DFT results

KAg3TiSe4 (space group P-43m) was studied in DFT (PBEsol) (remark: without LO-TO splitting), where its highest Γ-point phonon frequency equals 322 cm^-1.

Within hybrid DFT (HSE06), TiAgB (space group Cmcm, orthorhombic) ((100) in-plane biaxial strain of +2.4%) (remark: without LO-TO splitting) is found to have a highest Γ-point phonon frequency of 784 cm^-1.

B2 BaTe ((001) in-plane biaxial strain of -1.5%) was studied in DFT (PBEsol) (remark: without LO-TO splitting), where its highest Γ-point phonon frequency equals 79 cm^-1.

Within DFT (PBEsol), NiCuAg3 (space group Cm, monoclinic) (remark: without LO-TO splitting) is found to have a highest Γ-point phonon frequency of 205 cm^-1.

Within r2SCAN+D3(BJ), ordered Hf0.5Ti0.5Se3 (space group Pm, monoclinic) (remark: without LO-TO splitting) is found to have a highest Γ-point phonon frequency of 333 cm^-1.

Within MACE-MPA-0 (machine-learned potential), TaRuCo (space group P6_3/mmc, hexagonal) (under uniaxial strain of -1.5% in the [0001] direction) (remark: without LO-TO splitting) is found to have a highest Γ-point phonon frequency of 233 cm^-1.

Within DFT (r2SCAN), YZr4O9 (space group P1, triclinic) (remark: without LO-TO splitting) is found to have a highest Γ-point phonon frequency of 647 cm^-1.

KScTi2O6 (space group Imm2, orthorhombic) was studied in SevenNet-0 (machine-learned potential) (remark: without LO-TO splitting), where its highest Γ-point phonon frequency equals 758 cm^-1.

In3Sn (space group Pmmn, orthorhombic) was studied in DFT (PBEsol) (remark: without LO-TO splitting), where its highest Γ-point phonon frequency equals 114 cm^-1.

Within DFT (r2SCAN), AuSnSb (space group P3m1, trigonal) (at p = 1.5 GPa) (remark: without LO-TO splitting) is found to have a highest Γ-point phonon frequency of 129 cm^-1.

Within DFT (r2SCAN), Ta2NbAsP2 (space group Amm2) (-2% uniaxial strain along [001]) (remark: without LO-TO splitting) is found to have a highest Γ-point phonon frequency of 381 cm^-1.

Within DFT (PBEsol), SrAlSn (space group P-6m2, hexagonal) (remark: without LO-TO splitting) is found to have a highest Γ-point phonon frequency of 321 cm^-1.